DFT results

SrIr2Si2 [P4/nmm] / r²SCAN / density: 9.96 g/cm³ / cohesive energy: 5.96 eV/atom / states at Fermi level: 0.403 per eV per atom
SrCo2Al9(10-10) surface [P6/mmm, No. 191], non-spin-polarized / r²SCAN / work function: 3.58 eV
Co4SnS8 [F-43m, No. 216] / r²SCAN / bulk modulus: 82 GPa
SnTe [Ama2] / r2SCAN+rVV10 / calculated band gap: 0.08 eV; vs observed: SnTe (NaCl type, Fm-3m): band gap 0.3 eV
MnCo3Si4 [R3, No. 146] / r²SCAN / mean energy of a set of vacancies: 1.01 eV
BiCu2SbS4 [Pmn21] / HSE06+D3 / strongest Raman line above 50 cm⁻¹ in HSE06: 355 cm⁻¹ / scattering efficiency of the strongest Raman line above 50 cm⁻¹ in HSE06: 14128.5 10⁻⁹ per cm and steradian / scattering efficiency of all the Raman lines above 50 cm⁻¹, longitudinal ones aside, in HSE06: 37993.3 10⁻⁹ per cm and steradian / share of the strongest Raman line in the spectrum's area, in HSE06: 37 % / highest vibration at Γ, without the longitudinal shift, in HSE06: 364 cm⁻¹
Nb2InN [P-3m1, No. 164] / r²SCAN / density: 8.21 g/cm³ / energy above competing phases: 169 meV/atom / cohesive energy: 5.63 eV/atom / states at Fermi level: 0.54 per eV per atom
λ-lanthanum borate / r²SCAN / shear modulus: 52 GPa / Young's modulus: 135 GPa
AgMgZnAlTe4 [I-4], neutral Te vacancy, Te-rich / r2SCAN+rVV10 / formation energy: 2.99 eV
Ta6Pd16Al7 [Fm-3m, No. 225] / LDA / bulk modulus: 209 GPa
Gd3BiO3 [C2/m, No. 12] / r²SCAN / net magnetic moment: 0.00 μB/atom
BaSc12S14 [P4/mmm] / r²SCAN / bulk modulus: 83 GPa
Lu8Si4O19(O2) [P1, No. 1] / DD-r2SCANH with spin-orbit coupling / calculated band gap: 7.44 eV
Bi2S3 [C2/m] / r2SCAN+rVV10 / net magnetic moment: 0.00 μB/atom
Pr12AlGe8Si3 [Amm2], (001) surface / RPBE / adsorption energy of N by RPBE: -0.67 eV
Sr2GeSiAs4 [C2/c, No. 15] / r²SCAN / net magnetic moment: 0.00 μB/atom
BaNiSi [P213, No. 198] / r²SCAN / calculated band gap: 0.00 eV
La2GeSe [I41/amd, No. 141] / r²SCAN / density: 5.97 g/cm³ / energy above competing phases: -20 meV/atom / cohesive energy: 5.26 eV/atom / states at Fermi level: 0.15 per eV per atom
SnGeSiO6 [P42nm, No. 102] / HSE / volume: 9.6 Å³/atom
PdMo2O8 [Pnnm] / HSE / formation energy: -1.38 eV/atom
Ca3Cu3BiP2 [Cmcm, No. 63], non-spin-polarized / r2SCANh / calculated band gap: 0.50 eV
corundum-type titanium(III) oxide(0001) surface / r²SCAN / work function: 3.37 eV; vs observed: Ti2O3 (R-3c): work function 3.9 eV (single crystal, (10-12) face, UHV cleaved)
Ni6V2O9 [C2/m, No. 12] / HSE / volume: 9.7 Å³/atom
CdPtO2(OH)2 [C2/m, No. 12] / r2SCAN+rVV10 / volume: 10.6 Å³/atom
Hf5CuGe3 [P63/mcm, No. 193] / r²SCAN / net magnetic moment: 0.00 μB/atom
Ba2BiScO6(100) surface [Fm-3m, No. 225], against: water / band alignment in G0W0 (on r2SCAN's bands) (remark: from the mean of two faces 1.6 eV apart) / limiting margin for splitting neutral water by G0W0 at the most stable face: 0.85 eV
Mg8Al11Sn8As27 [I-4, No. 82] / r2SCAN+rVV10 / energy above competing phases: 35 meV/atom
Mg2ZnBeTe4 [Pmn21, No. 31], carriers: holes / HSE06 with spin-orbit coupling where it matters, averaged at 300 K, over all directions / mean hole mass in HSE06: 0.60 mₑ
Ho2SiO4Te [Pbcm] / r²SCAN / shear modulus: 62 GPa / Young's modulus: 159 GPa
Na2ZrCl6 [P42/mnm], face: (0 0 1) / r2SCAN+rVV10 / share of the equilibrium shape on {001}: 11 %
TaMn4Cu27 [R3m, No. 160] / r²SCAN / density: 9.16 g/cm³ / energy above competing phases: 101 meV/atom / cohesive energy: 3.86 eV/atom / states at Fermi level: 0.49 per eV per atom
AcB6 [Pm-3m, No. 221] / r²SCAN / formation energy: -0.61 eV/atom